Simulation summary

Neutral antisite Hf on the Ge sublattice (HfGe) in HfRh6Ge3P (P-6m2, No. 187) (33-atom cell) was studied in DFT-r2SCAN, where its electronic DOS in a window of about ±0.4 eV centered on the Fermi energy equals 0.435 states/eV per atom.
Within MACE-MPA-0+D3(BJ) (machine-learned potential), SrTaNO2 (I4cm) is found to have a compression modulus of 166 GPa.